- cadmium selenide in Fm-3m, cubic, -0.75% uniaxial strain along [001]: PBEsol DOS within ~0.2 eV of EF 0.306 states/eV per atom, Fermi velocity averaged over the Fermi surface 4.261 10⁵ m/s, strain energy 0.421 meV/atom, uniaxial normal stress (compression negative) -0.782 GPa
- W2Co3PtNi2 in Pmm2, orthorhombic, +1.5% uniaxial strain along [001]: HSE06 DOS within ~0.2 eV of EF 0.436 states/eV per atom, strain energy 1.653 meV/atom, uniaxial normal stress (compression negative) 2.799 GPa
- PdCu2Zn2 in R-3m, rhombohedral, on the lattice of PdAu2Zn2: PBEsol DOS within ~0.2 eV of EF 0.280 states/eV per atom
- BaCa2NP in P4/mmm, tetragonal, on the lattice of SrCa2NP: LDA (VWN) DOS within ~0.2 eV of EF 0.152 states/eV per atom